DFT results

According to HLE17, HfZnAl2 (Cmmm) has a density of states N(E) averaged over approximately EF ± 0.4 eV of 0.273 states/eV per atom. According to r²SCAN, orthorhombic Ir6Zn3Al2Ga (Immm) has a density of states N(E) averaged over approximately EF ± 0.4 eV of 0.266 states/eV per atom. At the PBEsol level, rhombohedral Al (aluminum) (R-3m) shows a density of states N(E) averaged over approximately EF ± 0.4 eV of 0.250 states/eV per atom and a frequency of the highest optical mode at Γ in the computed cell of 420.8 cm^-1. According to LDA, rhombohedral Sn7SSe5Te (R3m) (lattice fixed to that of Ge7SSe5Te) has a density of states N(E) averaged over approximately EF ± 0.4 eV of 0.138 states/eV per atom.